Computed values

Calculations on an interstitial Ni atom in YAG (yttrium aluminum garnet) with r2SCAN meta-GGA yield a shortest Ni–O separation, defect charge +4 of 1.80 Å, a shortest Ni–O separation, defect charge +2 of 1.86 Å and a shortest Ni–O separation, defect charge 0 of 1.79 Å.

With transition-state theory on rev-vdW-DF2//r2SCAN+rVV10, we obtain for the ligand transfer F* + BCl3 → Cl* + BFCl2, which hands Cl to a top In atom (originally bonded to 3 O and 3 F) on fluorinated In2O3(111) surface of the bixbyite phase at a F coverage of 3.4 nm⁻² (1.78 nm² cell) (remark: r2SCAN+rVV10 missed its lab check on barriers; a higher saddle may lie on the way; a lower path may exist; the barrier may be largely the molecule's release from another site; the reagent may bind far more strongly at the surface's O) a log10(k/s⁻¹) from the adsorbed state at 150 °C of -2.9, a log10(k/s⁻¹) from the adsorbed state at 250 °C of 0.2 and a log10(k/s⁻¹) from the adsorbed state at 350 °C of 2.3.